First-principles data

At the r²SCAN level, Pt2Si3 (P63/mmc) shows a volume of 15.9 Å³ per atom. At the PBE level, PdMnAs (P-62m) shows a theoretical band gap of 0.00 eV. At the r2SCAN+rVV10 level, brownmillerite Fe2Sr2O5 (Ima2) shows a largest atomic moment of 3.75 μB, a magnetisation of 0.00 T and a lead of parallel spins over the best other order of -300 meV per magnetic atom. Experimentally, Fe2Sr2O5 (Pnma) has an ordered moment of 4.5 μB (for Fe, 77 K). At the PBE level, UPa3Sb5 (P63/mcm) shows a density of 10.74 g/cm³, an energy above competing phases of -6 meV/atom, a cohesive energy of 4.99 eV/atom and a states at Fermi level of 1.97 per eV per atom. At the HSE06 level, CaLiAs (Pnma) shows a theoretical least direct gap of 1.69 eV. At the r²SCAN level, BeRuGdB3 (Cmmm) shows a largest atomic moment of 6.96 μB, a magnetisation of 1.22 T, a size of the spin polarisation at Fermi level of 4 % and a lead of parallel spins over the best other order of 0.0 meV per magnetic atom. According to r2SCAN+rVV10, IrRbCs2Cl6 (Cmmm) has an energy of formation of -1.70 eV per atom. According to r2SCAN+U, Ni2MgF9 (P1) has a density of 3.90 g/cm³ and an energy above competing phases of 70 meV/atom. According to r²SCAN, Mn4FeCo2Al (P4/nmm) has a volume of 12.8 Å³ per atom. At the HSE06 level, VMnO3 (P1) shows a theoretical least direct gap of 2.11 eV and a density of 4.97 g/cm³. According to PBEsol, from the elastic constants, HgLi2S2 (I4/mmm) has a longitudinal sound speed of a polycrystal of 2.90 km/s, a shear sound speed of a polycrystal of 1.14 km/s and a Debye temperature from the elastic constants of 110 K. According to r²SCAN, ZnLaSi (I41md) has a largest atomic moment of 0.08 μB, a magnetisation of 0.05 T and a size of the spin polarisation at Fermi level of 37 %. According to r²SCAN, Ru2BaO5F2 (C2) has a volume of 13.7 Å³ per atom. According to r2SCAN+U, NiMnF4 (P21/c) has a volume of 11.1 Å³ per atom. At the r2SCAN+U level, NiFe2O4 (P-1) shows a lead of parallel spins over the best other order of -184 meV per magnetic atom. According to r2SCAN+rVV10, PaO2F (Cmcm) has a net moment of 0.00 μB per atom. At the HSE06 level, CuNaC2O4 (P-1) shows an energy of formation of -1.22 eV per atom. According to r²SCAN, AlPt2IrMg2 (P4mm) has a volume of 14.8 Å³ per atom. At the r²SCAN level, Rh2MnSi (R-3m) shows a density of 9.04 g/cm³, an energy above competing phases of 28 meV/atom, a cohesive energy of 5.41 eV/atom and a states at Fermi level of 0.33 per eV per atom. At the r²SCAN level, MnReN2 (P63/mmc) shows a density of 10.06 g/cm³, an energy above competing phases of 92 meV/atom, a cohesive energy of 5.33 eV/atom and a states at Fermi level of 0.22 per eV per atom. At the r2SCAN+rVV10 level, OsSBr9 (P1) shows a volume of 31.9 Å³ per atom. At the r²SCAN level, Cs2TlBiF6 (Fm-3m) shows a shear modulus of 10 GPa and a Young's modulus of 27 GPa. According to r²SCAN, CoCs3S3 (P63/m) has a largest atomic moment of 2.51 μB, a magnetisation of 0.00 T and a lead of parallel spins over the best other order of -2.1 meV per magnetic atom. According to PBEsol, PbLi4O4 (Cmcm) has an energy of formation of -1.63 eV per atom.